amorphous HfAl2O5, reaction Al-O + H2 → Al-H + H-O of one molecule with one Al-O bond, at one 1.66 Å bond picked for a low transition state, with the attacked Al bonded to 4 O, and the leaving O to 2 Al at an angle of 139° to the bond, with the molecule beside it, before it reacts by r2SCAN+rVV10 (remark: a learned potential made the glass; other bonds change too) => r(Al_attacked–O_leaving) 1.68 angstrom, Al–H distance (attacked atom to the molecule's attacking atom) 2.50 angstrom, interatomic distance between the reacting molecule's attacking H and the migrating H 0.75 angstrom, leaving O–transferred H separation 2.25 angstrom